{"formula": "gaseous IrCl3(OH)⁺", "case": "singlet, cation of: trichloro(hydroxo)iridium", "xc": "ωB97X-D3(BJ)", "min. Ir-Cl distance (centre to ligand) [Å]": 2.135, "max. central atom-ligand distance d(Ir-Cl) [Å]": 2.200, "Ir–O distance [Å]": 1.805, "minimum bond angle θ(Cl–Ir–Cl) [deg]": 97, "max. bond angle Cl-Ir-Cl [deg]": 118, "θ_min(Cl–Ir–O) [deg]": 94}